Computed values

- orthorhombic NiO2 (nickel(IV) oxide) (#58): r²SCAN+U+rVV10 compression modulus 141 GPa
- cubic Cu6TiWTe8 (#216): HSE06 hybrid DFT total magnetic moment per atom 0.00 μB/atom
- NbWO4 (I41md): optB86b-vdW total magnetic moment per atom 0.00 μB/atom
- monoclinic Be5Si2N6 (#8): HSE06 hybrid DFT total magnetic moment per atom 0.00 μB/atom
- hexagonal CoNi3(30-31) surface (#194): r2SCAN meta-GGA surface energy σ 2.35 J m-2
- Mg8Pd9Sn8 (F-43m): r2SCAN meta-GGA smallest eigenvalue of the plasma frequency tensor 5.21 eV, median-to-maximum ratio of the plasma frequencies along the three principal axes 1, α_sol (flat surface) 24 %, luminous transmittance in daylight (10 nm film) 64 %, plasmonic quality factor −ε_1/ε_2 at 633 nm 2.91, reflectivity at 633 nm 84 %
- tetragonal YOF (P4/nmm): r2SCAN meta-GGA compression modulus 136 GPa
- HfTi5GaBiH2 (P4/mmm): DFT (PBEsol) mass per unit volume 8.16 g/cm^3, N(E_F) 1.17 per eV per atom
- tetragonal KMgHF2 (#123): HSE06 hybrid DFT calculated minimum vertical gap between the valence and conduction bands 7.37 eV
- orthorhombic AIS, temperature: 600, bands: hse06, carriers: holes, doping: 19: AMSET without the carriers' screening of phonons (r²SCAN's bands fitted to HSE06's, with spin-orbit coupling) Seebeck coefficient calculated with AMSET at 600 K and a hole concentration of 10¹⁹ cm⁻³ 467 μV K⁻¹, AMSET-calculated p-type power factor maximized over carrier concentration at 600 K 8.2 μW/(cm K²), peak thermoelectric power factor (PF) for holes along the most favorable axis calculated with AMSET at 600 K 10.4 μW/(cm K²), ratio of the maximum p-type power factor along the best axis to the worst-axis power factor at the same carrier concentration (AMSET, 600 K) 1.5, peak p-type ZT at 600 K with an assumed lattice thermal conductivity 0.39
- rhombohedral BaSnTe2(10-14) surface (#166): r2SCAN meta-GGA IP 4.32 eV
- orthorhombic BaCu6O4 (#52), temperature: 300: Boltzmann equation in r²SCAN+U average lattice thermal conductivity at 300 K (r2SCAN+U) 0.96 W/(m K), smallest principal value of the lattice thermal conductivity tensor at 300 K from the Boltzmann transport equation with r²SCAN+U 0.77 W/(m K), κ_lat anisotropy ratio (max/min) at 300 K from BTE calculations using r2SCAN with a Hubbard U correction 1.43, mean phonon Γ/ω at 300 K (r2SCAN+U BTE) 3.85 %, relative contribution of phonon coherences to the lattice thermal conductivity at 300 K (BTE, r2SCAN+U) 37.23 %
- orthorhombic GeO(SeO3) (#62): HSE06 hybrid DFT calculated minimum vertical gap between the valence and conduction bands 4.95 eV
- rhombohedral CaHf(BO3)2 (#148): r2SCAN meta-GGA total magnetic moment per atom 0.00 μB/atom
- BaCoTeO6 (P312): r²SCAN+U shear modulus of elasticity 46 GPa, elastic modulus 120 GPa
- tetragonal FeCoNi2 (#123): r2SCAN meta-GGA mass per unit volume 8.79 g/cm^3, decomposition energy ΔE_d (compound minus competing phases) 194 meV/atom, N(E_F) 1.00 per eV per atom